Computed values

Pt₂HfSe₅Te (Cm) | r2SCAN+rVV10 (remark: doubtful: it includes the strain energy of another functional's geometry) | E_f: -0.71 eV atom⁻¹
PbAu₈Ge₃ (P4̄m2) | PBEsol | E_f: 0.14 eV atom⁻¹
Sc₂Sn₂Te₅ (Cm) | PBE | E_f: -0.75 eV atom⁻¹
Sn₂Al₂WTi (Cc) | PBEsol+SOC (remark: doubtful: it includes the strain energy of another functional's geometry) | E_f: -0.01 eV atom⁻¹
AlSb (R3̄m) | MACE-MPA-0 (machine-learned potential) (remark: doubtful: it includes the strain energy of another functional's geometry) | E_f: 0.20 eV atom⁻¹; vs experimental value: AlSb (F-43m): formation enthalpy -50.4 kJ/mol (298 K)
ThS₃ (P2₁/m) | MACE-MPA-0+D3(BJ) (machine-learned potential) | E_f: -1.65 eV atom⁻¹
Al4P2S3 (P-6m2) | PET-OMAD-S (machine-learned potential) | E_f: -0.53 eV atom⁻¹
η2-CuAl | PET-OMAD-S (machine-learned potential) | E_f: -0.22 eV atom⁻¹; vs experimental value: formation enthalpy -9.8 kcal/mol (298 K)
In₂AlSc₃N₆ (Cm) | PBEsol | E_f: -1.12 eV atom⁻¹
In₄Au (C2/m) | PET-OMat-S (machine-learned potential) | E_f: -0.09 eV atom⁻¹
Nb₂Zr₂Ba₃O₁₂ (R3̄m) | SevenNet-l3i5 (machine-learned potential) | E_f: -2.98 eV atom⁻¹
NbSSe (R3m), 2D sheet, 1-layer | PBE+D3(BJ) | E_f: -0.89 eV atom⁻¹
MgZnCdO3 (Cm) | r2SCAN+D3(BJ) | E_f: -1.87 eV atom⁻¹
ordered NaCl₀.₆I₀.₄ (C2/m) | PBEsol (remark: doubtful: it includes the strain energy of another functional's geometry) | E_f: -1.63 eV atom⁻¹
Ti3Co3Ge2Si (P-62m) | PBEsol | E_f: -0.73 eV atom⁻¹
ThPdSn (F-43m) | r2SCAN | E_f: -0.96 eV atom⁻¹
Al₅GaSb₅As (Pmm2) | r2SCAN | E_f: -0.30 eV atom⁻¹
Ag3Au5Zn8 (Pm-3m) | MACE-MPA-0 (machine-learned potential) | E_f: -0.16 eV atom⁻¹
argutite (GeO₂) | LDA | E_f: -1.90 eV atom⁻¹; vs experimental value: formation enthalpy -138.6 kcal/mol, or -2.003 eV/atom (tetragonal, 298 K)
HgCuZr₄ (P4/mmm) | SevenNet-l3i5 (machine-learned potential) | E_f: -0.13 eV atom⁻¹
B₂S₂Te (P3̄m1), 2D sheet, 1-layer | PBE+D3(BJ) | E_f: 0.09 eV atom⁻¹
HgCdPb₆Se₂Te₆ (Imm2) | PBE | E_f: -0.37 eV atom⁻¹
AlCu₅ (P2/m) | MACE-MPA-0 (machine-learned potential) | E_f: -0.09 eV atom⁻¹
ordered AlAs₀.₇₅P₀.₂₅ (Pm) | LDA | E_f: -0.25 eV atom⁻¹